Formula, Functional, Computed band gap Eg [eV]
Heusler LiNi2Ge, r²SCAN, 0.0